{"compound": "ordered NaIn0.5Al0.5Sn2", "space_group": "Cc, No. 9", "system": "temperature: 900, bands: hse06, carriers: electrons, doping: 19", "method": "AMSET without the carriers' screening of phonons (r2SCAN's bands fitted to HSE06's, with spin-orbit coupling)", "thermoelectric power from AMSET for 10¹⁹ electrons/cm³ at 900 K [uV/K]": -392, "AMSET-calculated power factor (PF) at 900 K, maximised over electron concentration [μW/(cm K²)]": 42.2, "peak n-type thermoelectric power factor S²σ at 900 K along the most favorable axis, from AMSET [μW/(cm K²)]": 47.3, "AMSET n-type PF_best/PF_worst at 900 K and the optimal doping for the best axis": 1.3, "maximum n-type thermoelectric figure of merit at 900 K for an assumed κL": 1.79}
{"compound": "ScCoB2", "space_group": "Cmcm, No. 63", "system": "spin-orbit: if heavy", "method": "r2SCAN", "r2SCAN resistivity of a square wire of width 8 nm at room temperature, including any spin-orbit correction [micro-ohm cm]": 20.5}
{"compound": "YOs2Ge2", "space_group": "I4/mmm", "method": "r2SCAN", "density ρ [g/cm³]": 11.50, "formation energy with respect to competing phases [meV/atom]": 32, "cohesive energy [eV per atom]": 6.06, "electronic DOS g(EF) [per eV per atom]": 0.56}
{"compound": "ordered SnSe0.2S0.8", "space_group": "Cmc21, No. 36", "system": "temperature: 600, bands: hse06, carriers: holes, doping: 19", "method": "phonons at Γ and the response to a field (r2SCAN)", "relative permittivity εr (static, AMSET input)": 22.9, "effective polar optical phonon energy [meV]": 28}
{"compound": "Hf6Se2S", "space_group": "P-3m1, No. 164", "method": "r2SCAN with the coupling to phonons", "electronic specific heat coefficient γ calculated with r2SCAN [mJ/(mol K²)]": 11.00}
{"compound": "MgGa2GeP4", "space_group": "I-42m, No. 121", "system": "(110) surface", "method": "r2SCAN", "surface energy per unit area [J/m²]": 0.86}
{"compound": "BiAsO3", "space_group": "Pc", "method": "r2SCAN+D4", "density ρ [g/cm³]": 7.13, "formation energy with respect to competing phases [meV/atom]": 24}
{"compound": "ordered ZnSnAs1.5P0.5", "space_group": "C2, No. 5", "method": "HSE06", "calculated energy gap [eV]": 0.97}
{"compound": "Ta7O16(BO3)", "space_group": "Pm, No. 6", "method": "r2SCAN", "bulk modulus B [GPa]": 146}
{"compound": "K2AgAu2", "space_group": "Imm2, No. 44", "method": "r2SCAN+rVV10", "magnetic moment per atom [μB/atom]": 0.00}
{"compound": "ZrTiTa4O8N4", "space_group": "P-1", "method": "r2SCANh", "remark": "without LO-TO splitting", "highest phonon wavenumber at q = 0 (without LO–TO splitting) [cm^-1]": 841}
{"compound": "Be2Al3BS8", "space_group": "P1", "method": "HSE06", "calculated energy gap [eV]": 3.92}